## bare (110)-oriented tungsten surface, surface W atom (bonded to 10 W, and to N of the adsorbate; level with the adsorbate-free surface's top heavy atom) beside intact adsorbed trisilylamine, coverage 0.88 × 10¹⁴ cm⁻²
r2SCAN+rVV10 results
remark: partly dissociated, with a bond stretched by over 18%; at best metastable, as a reacted form is lower
d_min(W–W): 2.68 Å
longest W–W bond: 3.14 Å
surface–adsorbate W–N bond length: 2.26 Å